Simulation summary

compound, symmetry, theory, E_f [eV per atom]
Ba4Bi3HgO12, I41/a, r2SCAN+rVV10, -1.95